compound	symmetry	system	method	D(E) averaged from about 0.2 eV below to about 0.2 eV above EF [states/eV per atom]
Ta3Mo3C4	P4mm	(110) surface, 6.6 Å film	GGA-PBEsol	0.545